DFT results

time-dependent r2SCAN gives Re2Os7Pt (space group P-6m2) a TDDFT principal electron energy-loss peak position of 31.1 eV.
time-dependent r2SCAN predicts that Fe7Ge3S13 (space group Cc, No. 9) has a TDDFT principal electron energy-loss peak position of 19.0 eV.
time-dependent r2SCAN predicts that Li2AcAlS4 (space group P3121) has a TDDFT principal electron energy-loss peak position of 19.6 eV.
time-dependent r2SCAN predicts that Os7V2C (space group P63/mmc, No. 194) has a TDDFT principal electron energy-loss peak position of 30.2 eV.
time-dependent LDA gives Al3AsS6 (space group P63, No. 173) a TDDFT principal electron energy-loss peak position of 18.0 eV.
time-dependent r2SCAN predicts that BC8 elemental silicon has a TDDFT principal electron energy-loss peak position of 17.5 eV.
time-dependent r2SCAN gives W5PtC4 (space group P-6m2) a TDDFT principal electron energy-loss peak position of 28.0 eV.
time-dependent r2SCAN predicts that MnScGaS4 (space group Pnma) has a TDDFT principal electron energy-loss peak position of 19.2 eV.
time-dependent r2SCAN gives Co3Si7 (space group Im-3m, No. 229) a TDDFT principal electron energy-loss peak position of 21.0 eV.
time-dependent LDA predicts that OsRuW (space group Cmcm, No. 63) has a TDDFT principal electron energy-loss peak position of 28.5 eV.
time-dependent r2SCAN gives In2S3 (space group I41/amd) a TDDFT principal electron energy-loss peak position of 16.5 eV.
time-dependent LDA predicts that fluorite-type cobalt disilicide has a TDDFT principal electron energy-loss peak position of 21.0 eV.
time-dependent r2SCAN predicts that Al2GaCo (space group Cmcm, No. 63) has a TDDFT principal electron energy-loss peak position of 17.3 eV.
time-dependent r2SCAN predicts that Ru2B (space group P42/mnm) has a TDDFT principal electron energy-loss peak position of 27.1 eV.